Within WC, monoclinic IrCs4O4 in C2/m is found to have a magnetic moment of 0.33 μB/atom.

Within r²SCAN+rVV10, the (11-20) surface of rhombohedral CoRh4 in R-3m (4.0 Å film) (remark: doubtful) is found to have a magnetic moment of 0.67 μB/atom.

The (100) surface of monoclinic Ni4Co3Fe2 in C2/m (10.0 Å film) was studied in HISS (remark: doubtful: the run may have ended in a false, metastable or unconverged electronic or spin state), where its magnetic moment equals 1.76 μB/atom.

Within TASK, pyroxene-type iron metagermanate is found to have a magnetic moment of 0.80 μB/atom.

Within DFT (LDA), the (110) surface of tetragonal Ag4CoSc5 in P4/mmm (9.2 Å film) is found to have a magnetic moment of 0.00 μB/atom.

Within DFT-PBEsol, the (001) surface of tetragonal PtNi in I41/amd (9.5 Å film) is found to have a magnetic moment of 0.53 μB/atom.

A 2D form of monoclinic Cr2NbSe6 in C2/m (2 layers) was studied in rVV10, where its magnetic moment equals 0.56 μB/atom.

Within DFT-HSE06, the (001) surface of tetragonal AgErTe2 in P-421m (9.4 Å film) is found to have a magnetic moment of 0.75 μB/atom.